First-principles data

| compound | space group | functional | remark | net spin moment [μB/atom] |
|---|---|---|---|---|
| SbTeS3 | P21/m | r2SCAN+rVV10 | - | 0.00 |
| SrBeF$_{4}$ | P2$_{1}$/c | r2SCAN+rVV10 | - | 0.00 |
| CuNi$_{2}$Mn$_{3}$(PO$_{4}$)$_{6}$ | R3 | DFT-r2SCAN | the magnetic order is undecided | 0.12 |
| Ba$_{8}$Sb$_{10}$O$_{27}$ | R3 | DFT-r2SCAN | - | 0.00 |